compound; symmetry; case; functional; remark; result
diniobium pentoxide; Pbam; uniaxial [010] strain of +1%; LDA; doubtful; directionally averaged hole effective mass (harmonic mean) 3.786 m_0
spinel CdS4Y2; -; (001) in-plane biaxial strain of +3%, no out-of-plane cell relaxation; r²SCAN; -; "directionally averaged hole effective mass (harmonic mean) 0.636 m_0; ΔE vs. the undeformed cell 19.75 meV per atom; average in-plane normal stress (+ tensile, − compressive) 3.910 GPa"